Task: estimate the DFT (r2SCAN) result for Al4Ga2AsP5 [P1].
Answer: D_calc 3.176 g/cc, average nearest-neighbor distance 2.371 Å, cell parameter a 6.717 Å, b 6.718 Å, length of lattice vector c 7.470 Å and average distance from Ga to its 4 nearest neighbors 2.379 Å

Q: What does DFT-PBEsol give for Y2GaAu [Amm2, No. 38]?
A: The D_calc is 8.008 g/cc, the average nearest-neighbor distance is 2.908 Å, the average distance from Ga to its 2 nearest neighbors is 2.817 Å and the average distance from Au to its 2 nearest neighbors is 2.817 Å.

Task: estimate the DFT (r2SCAN) result for Ti4CuAg5 [Amm2].
Answer: D_calc 7.928 g/cc, average nearest-neighbor distance 2.777 Å, cell parameter a 4.758 Å, b 4.758 Å, length of lattice vector c 14.70 Å and average distance from Cu to its 14 nearest neighbors 2.958 Å

Q: What does hybrid DFT (HSE06) give for CsK2NaAu2As2 [Pm, No. 6]?
A: The D_calc is 5.242 g/cc, the average nearest-neighbor distance is 2.929 Å, the cell parameter a is 6.306 Å, the b is 6.166 Å, the length of lattice vector c is 6.564 Å and the β (conventional cell) is 105.1 degrees.

Task: estimate the DFT (r2SCAN) result for BaSrLaO3 [C2/c].
Answer: D_calc 6.225 g/cc, average nearest-neighbor distance 2.518 Å, cell parameter a 6.479 Å, b 11.20 Å, length of lattice vector c 6.417 Å and β (conventional cell) 109.3 degrees

When V2O3 (corundum, R-3c) is measured, the density is 4.87 g/cm³ (given as specific gravity).
Task: estimate the DFT (r2SCAN) result for V2O3 [C2/m, No. 12].
Answer: D_calc 5.207 g/cc, average nearest-neighbor distance 1.897 Å, cell parameter a 10.88 Å, b 2.746 Å, length of lattice vector c 6.824 Å and β (conventional cell) 110.4 degrees

Task: estimate the hybrid DFT (HSE06) result for Al2Se2S [P1, No. 1].
Answer: D_calc 3.332 g/cc, average nearest-neighbor distance 2.303 Å, cell parameter a 6.634 Å, b 6.670 Å, length of lattice vector c 6.761 Å and average distance from S to its 2 nearest neighbors 2.244 Å

Q: What does r2SCAN+D3(BJ) give for Sn5Ge3P8 [Cm]?
A: The D_calc is 4.448 g/cc, the average nearest-neighbor distance is 2.411 Å, the cell parameter a is 13.21 Å, the b is 7.611 Å, the length of lattice vector c is 9.024 Å and the β (conventional cell) is 119.3 degrees.

Task: estimate the DFT (r2SCAN) result for AgPt3AlGa [Pmc2_1, No. 26].
Answer: D_calc 14.44 g/cc, average nearest-neighbor distance 2.590 Å, cell parameter a 2.831 Å, b 9.319 Å, length of lattice vector c 6.886 Å and average distance from Ag to its 12 nearest neighbors 2.840 Å

Q: What does DFT (r2SCAN) give for HfZr2SnO8 [P-42m]?
A: The D_calc is 7.538 g/cc, the average nearest-neighbor distance is 2.052 Å, the cell parameter a is 5.125 Å, the length of lattice vector c is 5.096 Å, the average distance from Zr to its 8 nearest neighbors is 2.220 Å and the average distance from Hf to its 8 nearest neighbors is 2.208 Å.

Q: What does HSE06+D3 give for ScAsS4 [P-1, No. 2]?
A: The D_calc is 2.930 g/cc, the average nearest-neighbor distance is 2.219 Å, the cell parameter a is 6.391 Å, the b is 6.591 Å, the length of lattice vector c is 6.824 Å and the average distance from As to its 4 nearest neighbors is 2.160 Å.

Task: estimate the DFT (r2SCAN) result for Ir4PbGe3 [Pm, No. 6].
Answer: D_calc 14.37 g/cc, average nearest-neighbor distance 2.500 Å, cell parameter a 5.614 Å, b 3.727 Å, length of lattice vector c 6.602 Å and β (conventional cell) 92.22 degrees

Task: estimate the DFT (r2SCAN) result for Ba4ZnAg2Al [Pmm2, No. 25].
Answer: D_calc 4.894 g/cc, average nearest-neighbor distance 3.064 Å, cell parameter a 4.767 Å, b 5.210 Å, length of lattice vector c 11.71 Å and average distance from Zn to its 2 nearest neighbors 2.675 Å

Q: What does DFT (r2SCAN) give for Ta5Ni [Cmmm, No. 65]?
A: The D_calc is 15.84 g/cc, the average nearest-neighbor distance is 2.728 Å, the cell parameter a is 4.587 Å, the b is 13.29 Å, the length of lattice vector c is 3.313 Å and the average distance from Ta to its 8 nearest neighbors is 2.804 Å.

Task: estimate the DFT-PBEsol result for Li2AlGaTe4 [I-4, No. 82].
Answer: D_calc 4.377 g/cc, average nearest-neighbor distance 2.651 Å, cell parameter a 6.331 Å, length of lattice vector c 11.76 Å, average distance from Ga to its 4 nearest neighbors 2.625 Å and average distance from Al to its 4 nearest neighbors 2.623 Å

Q: What does r2SCAN+D3(BJ) give for TiHfPt2Se8 [P2/m, No. 10]?
A: The D_calc is 7.558 g/cc, the average nearest-neighbor distance is 2.548 Å, the cell parameter a is 6.158 Å, the b is 3.675 Å, the length of lattice vector c is 12.13 Å and the β (conventional cell) is 92.50 degrees.

Q: What does DFT-PBEsol give for CsKSnF6 [P3m1, No. 156]?
A: The D_calc is 4.254 g/cc, the average nearest-neighbor distance is 2.194 Å, the cell parameter a is 6.126 Å, the length of lattice vector c is 4.861 Å, the average distance from K to its 12 nearest neighbors is 3.092 Å and the average distance from Cs to its 12 nearest neighbors is 3.081 Å.

Q: What does hybrid DFT (HSE06) give for Mg4Pb4Te3SSe4 [P1, No. 1]?
A: The D_calc is 6.479 g/cc, the average nearest-neighbor distance is 2.829 Å, the cell parameter a is 7.409 Å, the b is 8.359 Å, the length of lattice vector c is 8.376 Å and the average distance from S to its 6 nearest neighbors is 2.895 Å.

Task: estimate the DFT (r2SCAN) result for TiVMo2Pd2 [Imma, No. 74].
Answer: D_calc 9.271 g/cc, average nearest-neighbor distance 2.614 Å, cell parameter a 4.426 Å, b 4.428 Å, length of lattice vector c 18.41 Å and average distance from V to its 14 nearest neighbors 2.863 Å

Q: What does DFT (r2SCAN) give for MnFe3Zn2Al2 [Fmmm, No. 69]?
A: The D_calc is 6.556 g/cc, the average nearest-neighbor distance is 2.579 Å, the cell parameter a is 7.065 Å, the b is 7.518 Å, the length of lattice vector c is 7.767 Å and the average distance from Fe to its 12 nearest neighbors is 2.635 Å.

Q: What does DFT (r2SCAN) give for Sr3CaPd4P4 [Pmm2]?
A: The D_calc is 5.481 g/cc, the average nearest-neighbor distance is 2.653 Å, the cell parameter a is 4.387 Å, the b is 8.245 Å, the length of lattice vector c is 7.141 Å and the average distance from Ca to its 10 nearest neighbors is 3.215 Å.

Task: estimate the DFT (r2SCAN) result for Rb2CaSn [Cmcm, No. 63].
Answer: D_calc 2.626 g/cc, average nearest-neighbor distance 3.519 Å, cell parameter a 11.74 Å, b 9.520 Å, length of lattice vector c 7.463 Å and average distance from Ca to its 2 nearest neighbors 3.100 Å

Task: estimate the DFT-PBEsol result for Co10NiPtAl4 [Imm2, No. 44].
Answer: D_calc 8.735 g/cc, average nearest-neighbor distance 2.439 Å, cell parameter a 5.016 Å, b 8.151 Å, length of lattice vector c 8.844 Å and average distance from Ni to its 12 nearest neighbors 2.497 Å

Q: What does DFT (r2SCAN) give for WAu5ZnPd [Fmm2, No. 42]?
A: The D_calc is 16.81 g/cc, the average nearest-neighbor distance is 2.777 Å, the average distance from Pd to its 12 nearest neighbors is 2.858 Å and the average distance from Zn to its 12 nearest neighbors is 2.873 Å.